First-principles data

* Na2BaMnCl8 (P2/m): r²SCAN+U+rVV10 cell volume per atom 25 Å³ per atom
* tetragonal Au3V2 (P4/nmm): r2SCAN second-order elastic constant C11 160 GPa, second-order elastic constant C12 139 GPa, second-order elastic constant C13 106 GPa, second-order elastic constant C33 225 GPa, second-order elastic constant C44 73.6 GPa, second-order elastic constant C66 110 GPa